formula, space group, theory, result, observed
monoclinic WIr2Pt4, C2/m, r²SCAN, stiffness coefficient c44 160 GPa; stiffness coefficient c55 107 GPa; stiffness coefficient c66 175 GPa; stiffness coefficient c15 -14.0 GPa; stiffness coefficient c25 3.5 GPa; stiffness coefficient c35 20.7 GPa, -
triclinic C16H20Cl2CuN4O10, P-1, r2SCAN+rVV10, stiffness coefficient c44 8.1 GPa; stiffness coefficient c55 7.9 GPa; stiffness coefficient c66 9.0 GPa; stiffness coefficient c14 0.8 GPa; stiffness coefficient c15 -2.6 GPa; stiffness coefficient c16 3.4 GPa, -
orthorhombic Sn2P, Cmcm, r²SCAN, stiffness coefficient c44 22.6 GPa; stiffness coefficient c55 21.6 GPa; stiffness coefficient c66 44.4 GPa, -
rhombohedral Pd2Zn3, R-3m, r²SCAN, stiffness coefficient c11 244 GPa; stiffness coefficient c12 111 GPa; stiffness coefficient c13 84.7 GPa; stiffness coefficient c33 206 GPa; stiffness coefficient c44 38.2 GPa; stiffness coefficient c14 -37.9 GPa, -
monoclinic AsN, Cm, r2SCAN+rVV10, stiffness coefficient c46 -1.6 GPa, -
orthorhombic NaY(SeO3)2, Pna21, r²SCAN, stiffness coefficient c44 23.1 GPa; stiffness coefficient c55 28.6 GPa; stiffness coefficient c66 30.0 GPa, -
fluorite-type CoSi2, Fm-3m, r²SCAN, stiffness coefficient c11 270 GPa; stiffness coefficient c12 163 GPa; stiffness coefficient c44 104 GPa, "C11 225 GPa (single crystal, 298 K, ultrasonic), C12 138 GPa (single crystal, 298 K, ultrasonic), C44 84 GPa (single crystal, 298 K, ultrasonic)"
tetragonal Nb2Co, I4/mcm, r²SCAN, stiffness coefficient c11 321 GPa; stiffness coefficient c12 164 GPa; stiffness coefficient c13 144 GPa; stiffness coefficient c33 341 GPa; stiffness coefficient c44 70.0 GPa; stiffness coefficient c66 36.1 GPa, -